Fm-3m Ir(111) on I-42m Ag2BaGeS4(110) | r2SCAN+rVV10 (remark: this method failed a lab check: work of separation) | work of separation: 1.58 J/m²
3C-SiC (001) covered by LaB₆ | r2SCAN with HSE06 band edges (remark: this method failed its lab check) | n-type Schottky barrier height: 0.44 eV | p-type Schottky barrier height: 1.78 eV
Fm-3m NbN(100) on Aea2 Si2CN4(100) | r2SCAN+rVV10 | shortest film–substrate distance: 1.78 Å | potential step due to the interface dipole: -2.00 eV
In (101)–SnO monolayer interface | r2SCAN+rVV10 with HSE06 band edges (remark: this method failed a lab check: a barrier's change between two contacts, against spectra) | n-type Schottky barrier height: 1.559 eV | p-type Schottky barrier height: 2.429 eV
HfO₂–largely disordered Ti₃Ni interface | r²SCAN (remark: a learned potential made the glass; this method failed its lab check) | effective work function (EWF): 3.564 eV
Pa-3 PdSb2(100) on Pnma Ca2GeO4(101) | r2SCAN+rVV10 with HSE06 band edges (remark: this method failed a lab check: a barrier's change between two metals on one substrate) | n-type Schottky barrier height: 2.30 eV | p-type Schottky barrier height: 3.16 eV
the interface of Si0.5Ge0.5 on Si(111) | r²SCAN (remark: the alloy is an ordered stand-in) | valence band offset of Si₀.₅Ge₀.₅ with respect to Si: 0.41 eV | conduction band offset of Si₀.₅Ge₀.₅ with respect to Si: 0.07 eV
SrMg (110) deposited on GdGaO₃ (100) | r2SCAN+rVV10 with HSE06 band edges (remark: this method failed a lab check: a barrier's change between two metals on one substrate; 4f levels left out) | n-type Schottky barrier height: 1.30 eV | p-type Schottky barrier height: 4.52 eV